Calculated properties

YPtCl7 (R3) was studied in r2SCAN+D4, where its E_exf equals 8.2 meV Å⁻².

Within r2SCAN+rVV10, 3R-Lu2CCl2 is found to have an E_exf of 15.0 meV Å⁻².

Within DFT-PBE, ScSI (#156) is found to have an E_exf of 1.5 meV Å⁻².

LiHSO4 (P1) was studied in r2SCAN+rVV10, where its E_exf equals 23.1 meV Å⁻².

Mg2OF2 (#164) was studied in r2SCAN+rVV10, where its E_exf equals 18.7 meV Å⁻².

Be(OH)2 (#5) was studied in r2SCAN+rVV10, where its E_exf equals 17.8 meV Å⁻².

Within r2SCAN+rVV10, Na2Mg(SO3)2·2H2O (#2) is found to have an E_exf of 32.7 meV Å⁻², a monolayer ionization potential of 5.80 eV, a 2D magnetization M_2D of a freestanding layer of 0 μB per nm², a calculated monolayer E_g,dir − E_g of 0.03 eV and a calculated band gap shift of the free-standing single layer relative to the bulk of -0.48 eV.

Within optB86b-vdW, Pb2(BF4)IF2 (#35) is found to have an E_exf of 21.5 meV Å⁻².

Within r2SCAN+rVV10, As2SeS2 (#36) is found to have an E_exf of 16.3 meV Å⁻².

Pd2IBrCl2 (Pc) was studied in r2SCAN+rVV10, where its E_exf equals 18.6 meV Å⁻².